First-principles data

[r2SCAN+rVV10] α-cristobalite SiO2(101) (4.9 single silanols per nm²) with adsorbed HCHO, intact molecule, surface coverage 0.61 nm^-2 (remark: at best metastable, as a reacted form is lower in r2SCAN+rVV10): min. d(H···O), H-bond with surface O-H as the donor = 1.78 Å, largest change in C-O bond length on adsorption = 0.013 Å, largest change in C-H bond length on adsorption = -0.010 Å